Calculated properties

Formula  Space group  Theory  Result
RhWTa₆  I4/mmm, tetragonal  DFT-r2SCAN  tantalum 5d occupation number per atom 4.0; EF-referenced center of mass of the occupied Ta 5d partial DOS -2.16 eV; tungsten 5d occupation number per atom 5.1; EF-referenced center of mass of the occupied W 5d partial DOS -2.13 eV; rhodium 4d occupation number per atom 8.1; EF-referenced center of mass of the occupied Rh 4d partial DOS -3.52 eV
C₁₀H₆Cl₃NO₂S  P1̄, triclinic  r²SCAN+rVV10  nitrogen 2p occupation number per atom 3.4; occupied N 2p band center relative to the valence band maximum -4.55 eV; sulfur 3p occupation number per atom 3.4; occupied S 3p band center relative to the valence band maximum -4.56 eV; chlorine 3p occupation number per atom 5.0; occupied Cl 3p band center relative to the valence band maximum -4.09 eV
C14H28CoN2O12  P-1  r²SCAN+U+rVV10  carbon 2p occupation number per atom 2.6; occupied C 2p band center relative to the valence band maximum -5.29 eV; oxygen 2p occupation number per atom 4.9; occupied O 2p band center relative to the valence band maximum -4.04 eV
Cr₂ZnCuBa₂F₁₄  C2/c, monoclinic  r²SCAN+U  chromium 3d occupation number per atom 3.9; occupied Cr 3d band center relative to the valence band maximum -2.03 eV; fluorine 2p occupation number per atom 5.7; occupied F 2p band center relative to the valence band maximum -3.61 eV
GaRh₃Sc₄  P4/mmm, tetragonal  DFT-r2SCAN  gallium 4p occupation number per atom 2.5; EF-referenced center of mass of the occupied Ga 4p partial DOS -2.58 eV
ZnBiBa₂S₅  Cmc2₁, orthorhombic  r²SCAN+rVV10  barium 5p occupation number per atom 6.0; EF-referenced center of mass of the occupied Ba 5p partial DOS -11.67 eV; bismuth 6s occupation number per atom 1.9; EF-referenced center of mass of the occupied Bi 6s partial DOS -10.19 eV; bismuth 6p occupation number per atom 2.2; zinc 3d occupation number per atom 10
Zn₂Zr₂Hf  P4/mbm, tetragonal  DFT-r2SCAN  hafnium 5d occupation number per atom 3.0; EF-referenced center of mass of the occupied Hf 5d partial DOS -1.22 eV; zirconium 4d occupation number per atom 3.4; EF-referenced center of mass of the occupied Zr 4d partial DOS -1.38 eV; zinc 3d occupation number per atom 9.9; EF-referenced center of mass of the occupied Zn 3d partial DOS -7.10 eV
TaLiSiO₅  P2₁/c, monoclinic  DFT-r2SCAN  tantalum 5d occupation number per atom 2.3; occupied Ta 5d band center relative to the valence band maximum -3.78 eV; silicon 3p occupation number per atom 0.8; occupied Si 3p band center relative to the valence band maximum -4.12 eV; oxygen 2p occupation number per atom 5.1; occupied O 2p band center relative to the valence band maximum -2.45 eV
C₄H₆CuN₈  P2₁/c, monoclinic  r²SCAN+rVV10  hydrogen 1s occupation number per atom 0.4; occupied H 1s band center relative to the valence band maximum -7.00 eV
GaY₂Si₂  P4/mbm, tetragonal  DFT-r2SCAN  yttrium 4d occupation number per atom 2.2; EF-referenced center of mass of the occupied Y 4d partial DOS -2.65 eV; gallium 4s occupation number per atom 1.2; EF-referenced center of mass of the occupied Ga 4s partial DOS -6.45 eV; gallium 4p occupation number per atom 2.1; EF-referenced center of mass of the occupied Ga 4p partial DOS -3.31 eV
Ag₃InP₂O₈  C2/m, monoclinic  DFT-r2SCAN  phosphorus 3p occupation number per atom 1.1; occupied P 3p band center relative to the valence band maximum -6.04 eV; oxygen 2p occupation number per atom 5.0; occupied O 2p band center relative to the valence band maximum -3.81 eV
CmPdCuSi2  I-4m2  DFT-r2SCAN  copper 3d occupation number per atom 9.7; EF-referenced center of mass of the occupied Cu 3d partial DOS -3.48 eV; silicon 3p occupation number per atom 3.0; EF-referenced center of mass of the occupied Si 3p partial DOS -3.48 eV
Ir₃La₃Sb₄  I4̄3d, cubic  DFT-r2SCAN  antimony 5s occupation number per atom 1.6; EF-referenced center of mass of the occupied Sb 5s partial DOS -9.66 eV; antimony 5p occupation number per atom 3.4; EF-referenced center of mass of the occupied Sb 5p partial DOS -3.14 eV
Ra2AlCmO5  P21/m  DFT-r2SCAN  oxygen 2p occupation number per atom 5.2; occupied O 2p band center relative to the valence band maximum -2.64 eV
Zn₄K₃RbCl₁₂  R32, rhombohedral  r²SCAN+rVV10  chlorine 3p occupation number per atom 5.7; occupied Cl 3p band center relative to the valence band maximum -0.92 eV
Y5Ni2Pd  I4/mcm  DFT-r2SCAN  yttrium 4d occupation number per atom 2.1; EF-referenced center of mass of the occupied Y 4d partial DOS -1.82 eV; nickel 3d occupation number per atom 8.9; EF-referenced center of mass of the occupied Ni 3d partial DOS -2.09 eV; palladium 4d occupation number per atom 9.3; EF-referenced center of mass of the occupied Pd 4d partial DOS -3.27 eV
TcCs₂Br₅F  I4mm, tetragonal  r²SCAN+rVV10  cesium 5p occupation number per atom 6.0; occupied Cs 5p band center relative to the valence band maximum -6.60 eV; technetium 4d occupation number per atom 5.1; occupied Tc 4d band center relative to the valence band maximum -2.60 eV; bromine 4p occupation number per atom 5.4; occupied Br 4p band center relative to the valence band maximum -1.56 eV
ZrPdPtAu  I-4m2  DFT-r2SCAN  gold 5d occupation number per atom 9.6; EF-referenced center of mass of the occupied Au 5d partial DOS -5.25 eV
SnGa₅Sr₂  Cmcm, orthorhombic  DFT-r2SCAN  tin 5p occupation number per atom 3.3; EF-referenced center of mass of the occupied Sn 5p partial DOS -2.43 eV
KCu₂S₂O₁₀H₂  C2/m, monoclinic  DFT-r2SCAN  potassium 3p occupation number per atom 6.0; occupied K 3p band center relative to the valence band maximum -11.23 eV; copper 3d occupation number per atom 9.1; occupied Cu 3d band center relative to the valence band maximum -2.40 eV; hydrogen 1s occupation number per atom 0.3; occupied H 1s band center relative to the valence band maximum -6.65 eV
CsAgNpSe3  Cmcm  r²SCAN+rVV10  cesium 5p occupation number per atom 6.0; occupied Cs 5p band center relative to the valence band maximum -8.09 eV; silver 4d occupation number per atom 9.7; occupied Ag 4d band center relative to the valence band maximum -3.80 eV; neptunium 6d occupation number per atom 2.3; neptunium 5f occupation number per atom 4.0
LaCuSi  P63/mmc  DFT-r2SCAN  silicon 3p occupation number per atom 3.3; EF-referenced center of mass of the occupied Si 3p partial DOS -2.12 eV
Ba₃Te₄O₁₁  P1̄, triclinic  DFT-r2SCAN  barium 5p occupation number per atom 5.9; occupied Ba 5p band center relative to the valence band maximum -10.43 eV; tellurium 5s occupation number per atom 1.3; occupied Te 5s band center relative to the valence band maximum -7.93 eV; tellurium 5p occupation number per atom 2.0; occupied Te 5p band center relative to the valence band maximum -3.83 eV
GaZn₃Mn  C2/c, monoclinic  DFT-r2SCAN  gallium 4p occupation number per atom 3.3; EF-referenced center of mass of the occupied Ga 4p partial DOS -3.95 eV
Ni₂MnFe₃P₆O₂₄  R3, rhombohedral  r²SCAN+U  nickel 3d occupation number per atom 8.1; EF-referenced center of mass of the occupied Ni 3d partial DOS -2.88 eV; manganese 3d occupation number per atom 4.8; EF-referenced center of mass of the occupied Mn 3d partial DOS -4.49 eV; iron 3d occupation number per atom 5.6; EF-referenced center of mass of the occupied Fe 3d partial DOS -5.76 eV
quaternary Heusler GaNiCoMn  -  DFT-r2SCAN  manganese 3d occupation number per atom 5.7; EF-referenced center of mass of the occupied Mn 3d partial DOS -2.49 eV; cobalt 3d occupation number per atom 7.9; EF-referenced center of mass of the occupied Co 3d partial DOS -2.01 eV; nickel 3d occupation number per atom 8.8; EF-referenced center of mass of the occupied Ni 3d partial DOS -2.34 eV
ZnIn2Ga6  P2/m  DFT-r2SCAN  zinc 3d occupation number per atom 9.9; EF-referenced center of mass of the occupied Zn 3d partial DOS -7.89 eV; indium 5s occupation number per atom 1.1; EF-referenced center of mass of the occupied In 5s partial DOS -5.03 eV; indium 5p occupation number per atom 1.7; EF-referenced center of mass of the occupied In 5p partial DOS -3.88 eV
AgHoTe₂  P4̄2₁m, tetragonal  r²SCAN+rVV10  silver 4d occupation number per atom 9.9; occupied Ag 4d band center relative to the valence band maximum -4.15 eV; holmium 5d occupation number per atom 2.0; tellurium 5s occupation number per atom 1.7; occupied Te 5s band center relative to the valence band maximum -11.13 eV; tellurium 5p occupation number per atom 4.6
C₁₁H₄F₃NS  P1̄, triclinic  r²SCAN+rVV10  sulfur 3p occupation number per atom 3.8; occupied S 3p band center relative to the valence band maximum -3.56 eV; fluorine 2p occupation number per atom 5.2; occupied F 2p band center relative to the valence band maximum -6.39 eV
Al₂Fe₂Y₂C  C2/m, monoclinic  DFT-r2SCAN  yttrium 4d occupation number per atom 2.1; EF-referenced center of mass of the occupied Y 4d partial DOS -2.31 eV; iron 3d occupation number per atom 6.7; EF-referenced center of mass of the occupied Fe 3d partial DOS -2.58 eV; aluminum 3p occupation number per atom 2.4; EF-referenced center of mass of the occupied Al 3p partial DOS -2.27 eV
C₃₄H₂₈CoN₄O₁₀  P1̄, triclinic  r²SCAN+rVV10  carbon 2p occupation number per atom 2.5; occupied C 2p band center relative to the valence band maximum -6.08 eV; oxygen 2p occupation number per atom 4.8; occupied O 2p band center relative to the valence band maximum -4.47 eV
CuNi₃FeLa  P6̄m2, hexagonal  DFT-r2SCAN  lanthanum 5d occupation number per atom 2.5; EF-referenced center of mass of the occupied La 5d partial DOS -2.99 eV; lanthanum 4f occupation number per atom 0.2; EF-referenced center of mass of the occupied La 4f partial DOS -2.01 eV; iron 3d occupation number per atom 6.6; EF-referenced center of mass of the occupied Fe 3d partial DOS -3.29 eV